## an antiparallel bilayer of ZrSe2 in AbC AcB stacking, at -2% biaxial strain, sites lettered from the bottom, anions in capitals
rev-vdW-DF2 with spin-orbit coupling results
remark: not checked against measurements; rough, as the gap is nearly or fully closed
⟨φ⟩_top − ⟨φ⟩_bottom (layer averages of the electrostatic potential at the atoms): 7.4 mV

## a parallel bilayer of MoS2 in AbA BcB stacking, sites lettered from the bottom, anions in capitals
r2SCAN+rVV10 results
remark: not checked against measurements
⟨φ⟩_top − ⟨φ⟩_bottom (layer averages of the electrostatic potential at the atoms): -53.0 mV
electron transfer from the bottom layer to the top layer: 1.70 ×10¹² cm⁻²

## 2 QL α-In2Se3 film (AbBcA BaCcB from bottom to top, four-coordinate sides on the outside), ε_biaxial = -4%, registry given bottom first, anions in caps
rev-vdW-DF2 with spin-orbit coupling results
remark: not checked against measurements; a layer's own planes slip at some shifts, so it may keep its form only by symmetry
⟨φ⟩_top − ⟨φ⟩_bottom (layer averages of the electrostatic potential at the atoms): 23.4 mV

## two-layer HfS2 with antiparallel alignment and atomic planes ordered AbC AcB from bottom to top, ε_biaxial = -2%, registry given bottom first, anions in caps
rev-vdW-DF2 with spin-orbit coupling results
remark: not checked against measurements
⟨φ⟩_top − ⟨φ⟩_bottom (layer averages of the electrostatic potential at the atoms): 55.8 mV

## AbbA BccB-stacked parallel InSe bilayer, P = 0.5 GPa along the layer normal, ABC notation starting at the bottom, uppercase for anion sites
rev-vdW-DF2 with spin-orbit coupling results
remark: not checked against measurements
⟨φ⟩_top − ⟨φ⟩_bottom (layer averages of the electrostatic potential at the atoms): -11.7 mV

## an antiparallel bilayer of PtSe2 in AbC AcB stacking, under a vertical pressure of 4 GPa, sites lettered from the bottom, anions in capitals
rev-vdW-DF2 with spin-orbit coupling results
remark: not checked against measurements
⟨φ⟩_top − ⟨φ⟩_bottom (layer averages of the electrostatic potential at the atoms): 108.3 mV

## parallel-stacked bilayer BN (Ab Bc registry), ε_biaxial = -2%, registry given bottom first, anions in caps
rev-vdW-DF2 with spin-orbit coupling results
remark: not checked against measurements
⟨φ⟩_top − ⟨φ⟩_bottom (layer averages of the electrostatic potential at the atoms): 117.5 mV